ilmenite-type VCuO3 (R-3) was studied in DFT (r2SCAN), where its static dielectric constant equals 36. Free holes in alumotantite (TaAlO4) was studied in HSE06 with spin–orbit coupling, where its maximum PF/τ at room temperature equals 18 ×10¹⁰ W/(m K² s), its maximum PF/τ at 600 K equals 32 ×10¹⁰ W/(m K² s) and its maximum PF/τ at 900 K equals 40 ×10¹⁰ W/(m K² s).